Calculated properties

Crystal & System & Method & Remark & net GPC (Rh, 200 °C) [atoms/nm²] & net GPC (Rh, 300 °C) [atoms/nm²] & net GPC (Rh, 400 °C) [atoms/nm²] \\
\hline
two-step thermal ALD of Rh on Rh(111) (first CpRh(CH2=CHCH=CH2), then (CH$_3$)$_3$CNH$_2$) & doses: 10 Pa for 2 s then 100 Pa for 10 s, with 5 s purges & a mean-field microkinetic model on optB88-vdW//rev-vdW-DF2 (worse than guessing on published processes) & this model missed its lab check; the precursor already loosens a ligand as it lands; the model has no sink for the precursor's carbon, so any that stays limits growth; no growth of Rh, with solid C favoured; that may be false, as this functional puts deposition too far uphill & 0.00 & 0.00 & 0.012 \\